DFT results

With r²SCAN+rVV10, we obtain for a free-standing (001) slab of monoclinic (P21/c) HfO2 with 6 cation layers (peroxide-type oxygen adsorption on both sides, 2 O per side per 26 Å² cell) (remark: not checked against measurements) a ⟨q_Bader⟩ of cations in cation layer 1 (surface layer = 1, average of both faces) of 2.61 e, a ⟨q_Bader⟩ of cations in cation layer 2 (surface layer = 1, average of both faces) of 2.65 e and a ⟨q_Bader⟩ of cations in cation layer 3 (surface layer = 1, average of both faces) of 2.65 e. Calculations on a freestanding (010)-oriented ZrO2 thin film 6 cation layers thick, cut from the ferroelectric orthorhombic Pca2_1 phase (polar axis along [001], (2×1) surface cell, no adsorbates) with r²SCAN+rVV10 (remark: not checked against measurements) yield a ⟨q_Bader⟩ of cations in cation layer 1 (surface layer = 1, average of both faces) of 2.59 e, a ⟨q_Bader⟩ of cations in cation layer 2 (surface layer = 1, average of both faces) of 2.67 e and a ⟨q_Bader⟩ of cations in cation layer 3 (surface layer = 1, average of both faces) of 2.68 e. Calculations on a β-Ga2O3(001) slab in vacuum (6 cation layers, bulk space group C2/m) (indices based on a 12.2 × 3.0 × 5.8 Å unit cell, 2×1 supercell, coverage of 2 HF per 37 Å² on each side) with r²SCAN+rVV10 (remark: not checked against measurements) yield a ⟨q_Bader⟩ of cations in cation layer 1 (surface layer = 1, average of both faces) of 1.99 e, a ⟨q_Bader⟩ of cations in cation layer 2 (surface layer = 1, average of both faces) of 1.95 e and a ⟨q_Bader⟩ of cations in cation layer 3 (surface layer = 1, average of both faces) of 1.95 e. With r²SCAN+rVV10, we obtain for a freestanding (011)-oriented Hf0.5Zr0.5O2 thin film 8 cation layers thick, cut from the ferroelectric orthorhombic Pca2_1 phase (1×2 slab, polar along c, layer-by-layer Hf/Zr ordering, each 75 Å² cell carrying 3 added F⁻ on its positive face and 3 F in place of O on its negative face) (remark: not checked against measurements) an average Bader charge on the cations of cation plane 1, counting from the surface with positive polarization charge of 2.63 e, an average Bader charge on the cations of cation plane 2, counting from the surface with positive polarization charge of 2.67 e, an average Bader charge on the cations of cation plane 3, counting from the surface with positive polarization charge of 2.66 e, an average Bader charge on the cations of cation plane 4, counting from the surface with positive polarization charge of 2.67 e, an average Bader charge on the cations of cation plane 5, counting from the surface with positive polarization charge of 2.67 e and an average Bader charge on the cations of cation plane 6, counting from the surface with positive polarization charge of 2.66 e. With r²SCAN+rVV10, we obtain for a (0001)-cut slab of B4 (wurtzite, P63mc) AlN with 6 cationic layers and vacuum on both sides (2×2 supercell, 4 F⁻ adsorbed on the positive surface and as many H⁺ on the negative surface per 33 Å² cell) (remark: not checked against measurements) an average Bader charge on the cations of cation plane 1, counting from the surface with positive polarization charge of 2.47 e, an average Bader charge on the cations of cation plane 2, counting from the surface with positive polarization charge of 2.41 e, an average Bader charge on the cations of cation plane 3, counting from the surface with positive polarization charge of 2.41 e, an average Bader charge on the cations of cation plane 4, counting from the surface with positive polarization charge of 2.41 e, an average Bader charge on the cations of cation plane 5, counting from the surface with positive polarization charge of 2.41 e and an average Bader charge on the cations of cation plane 6, counting from the surface with positive polarization charge of 2.41 e. With r²SCAN+rVV10, we obtain for the 2-cation-layer brookite TiO2(100) slab in vacuum (indexed with a = 9.2 Å, b = 5.4 Å, c = 5.1 Å, no adsorbates) (remark: not checked against measurements; the film left that phase as it relaxed, and what it became depends on the search) a ⟨q_Bader⟩ of cations in cation layer 1 (surface layer = 1, average of both faces) of 2.25 e. Calculations on a free-standing (001)-cut membrane of rutile-structured SnO2 (P42/mnm) comprising 8 cationic layers (unpassivated) with r²SCAN+rVV10 (remark: not checked against measurements) yield a ⟨q_Bader⟩ of cations in cation layer 1 (surface layer = 1, average of both faces) of 2.35 e, a ⟨q_Bader⟩ of cations in cation layer 2 (surface layer = 1, average of both faces) of 2.58 e, a ⟨q_Bader⟩ of cations in cation layer 3 (surface layer = 1, average of both faces) of 2.59 e and a ⟨q_Bader⟩ of cations in cation layer 4 (surface layer = 1, average of both faces) of 2.60 e. Calculations on a (0001)-cut slab of B4 (wurtzite, P63mc) GaN with 2 cationic layers and vacuum on both sides (bare, faces named by its polarization as cut) with r²SCAN+rVV10 (remark: not checked against measurements; the film left that phase as it relaxed, and what it became depends on the search) yield an average Bader charge on the cations of cation plane 1, counting from the surface with positive polarization charge of 1.64 e and an average Bader charge on the cations of cation plane 2, counting from the surface with positive polarization charge of 1.64 e. With r²SCAN+rVV10, we obtain for a (10-10)-cut slab of B4 (wurtzite, P63mc) ZnO with 6 cationic layers and vacuum on both sides (oxygen added in peroxide form, 1 O per side in a 34 Å² (2×1) cell) (remark: not checked against measurements) a ⟨q_Bader⟩ of cations in cation layer 1 (surface layer = 1, average of both faces) of 1.26 e, a ⟨q_Bader⟩ of cations in cation layer 2 (surface layer = 1, average of both faces) of 1.27 e and a ⟨q_Bader⟩ of cations in cation layer 3 (surface layer = 1, average of both faces) of 1.27 e.